gold aluminum gallium sulfide Au$_2$AlGaS$_4$ (space group No. 23); r2SCAN+D3(BJ); hole mass (harmonic mean over directions) 0.289 m_e; shear modulus (Hill average) 18.31 GPa; Young's modulus (Hill average) 46.25 GPa; energy of mixing from AuAlS2 and AuGaS2 in the Ibam structure 2.312 meV/atom; Poisson's ratio (Hill average) 0.263
Al5P3Sb2 (space group Imm2); r²SCAN; hole mass (harmonic mean over directions) 0.331 m_e
BeZnCd$_2$SeTe$_3$ (space group No. 8); r²SCAN; hole mass (harmonic mean over directions) 0.294 m_e; shear modulus (Hill average) 20.08 GPa; Young's modulus (Hill average) 52.90 GPa; energy of mixing from BeZn3SeTe3 and BeCd3SeTe3 in the Cm structure 8.347 meV/atom; Poisson's ratio (Hill average) 0.317; longitudinal speed of sound in a polycrystal 3.686 km/s
AuAsO4 (space group C2/c); HSE; hole mass (harmonic mean over directions) 2.137 m_e